Calculated properties

formula; space group; system; functional; result; lab value
Sn2GeSe3; #164; (10-10) in-plane biaxial strain of -1.5%; r2SCAN+rVV10; calculated band gap 0.00 eV; -
Ti3Ta2Co4Cu; P4mm; -; RPBE; "density of states within about 0.2 eV of the Fermi level 0.961 states/eV per atom; spin polarisation near the Fermi level 25.42 %; largest spin moment on one atom 1.133 μB"; -
HfTaN2; #12; -; PET-OMAD-S (machine-learned potential); volume 11.2 Å³/atom; -
SnGeTi2O8; Pmmm; -0.8% uniaxial strain along [001]; DFT (PBEsol); "lattice constant a 2.991 Å; lattice constant b 6.519 Å; lattice constant c 6.483 Å; density 5.453 g/cm³; mean distance to the nearest neighbour 1.944 Å; shortest distance from Ge to its first shell of neighbours 1.909 Å"; -
ScAuTi2O6; I-42m; -; r2SCAN meta-GGA; "density 6.595 g/cm³; mean distance to the nearest neighbour 2.040 Å; lattice constant a 5.285 Å; lattice constant c 7.818 Å; mean distance from the Au site to its 8 nearest neighbours 2.603 Å"; -
W3VSi5; #44; -; SevenNet-0 (machine-learned potential); volume 13.7 Å³/atom; -
VSn2; #70; -0.8% strain applied along the [010] axis; DFT-LDA; density of states within about 0.4 eV of the Fermi level 0.683 states/eV per atom; -
4H-SiC; #186; -; HSE06@PBE; calculated smallest direct gap 4.409 eV; SiC (cubic, F-43m): smallest direct gap 6.0 eV (300 K)